HISS run on V_O + 2 H near the m-HfO2(001)/a-SiO2 interface, within monoclinic HfO2, 0.7 Å away from interface no. 1 (remark: one site in one model; a metastable level in HSE06; the passivant doesn't stay bonded at the defect; its depth differs with its charge; the same calculation in HSE06 missed its lab check) finished: ε(+3/+2) − E_VBM (monoclinic HfO2) = 1.74 eV